Calculated properties

With r2SCAN+rVV10, we obtain for monoclinic CsW₃S₇ (space group C2) an E_form of -0.95 eV per atom.

With r2SCAN meta-GGA, we obtain for tetragonal RuAuAl₂ (space group P4/mmm) an E_form of -0.61 eV per atom.

With r2SCAN meta-GGA, we obtain for ScRhIr2Au2 (space group C2/m) an E_form of -0.41 eV per atom.

Calculations on cubic CuBe (space group P2₁3) with r2SCAN meta-GGA yield an E_form of -0.03 eV per atom.

Calculations on orthorhombic ScHf₂IrGeAs (space group Pmmn) with r2SCAN meta-GGA yield an E_form of -1.11 eV per atom.

Calculations on tetragonal La₄Au₂Bi (space group I4̄2d) with r2SCAN+rVV10 yield an E_form of -0.81 eV per atom.

Calculations on trigonal TiNb₂S₆ (space group P3̄m1) with DFT-LDA yield an E_form of -1.24 eV per atom.

With r2SCAN meta-GGA, we obtain for orthorhombic Ti₃Ta₁₈Nb₃Hg₅Cd (space group Cmm2) an E_form of 0.02 eV per atom.

Calculations on trigonal Tl₃Si₂₆ (space group P3m1) with r2SCAN+rVV10 yield an E_form of 0.04 eV per atom.

Calculations on monoclinic LiAgAu₂Ti₂O₆ (space group C2/m) with r2SCAN meta-GGA yield an E_form of -2.03 eV per atom.

With r2SCAN meta-GGA, we obtain for monoclinic Nb₂CoSi₂ (space group C2/m) an E_form of -0.67 eV per atom.

With r2SCAN+rVV10, we obtain for Lu2SiO5 (space group P21/c) an E_form of -3.66 eV per atom.